According to r2SCAN, Hf2CuIn in I4/mmm, no. 139 has a colour CIELAB (L*) of 74, a colour CIELAB (a*) of 5, a colour CIELAB (b*) of 5 and a colour CIELAB (C*) of 7.
According to r2SCAN, Zr5InSb3 in P6_3/mcm, no. 193 has a colour CIELAB (L*) of 77, a colour CIELAB (a*) of 2, a colour CIELAB (b*) of 6 and a colour CIELAB (C*) of 7.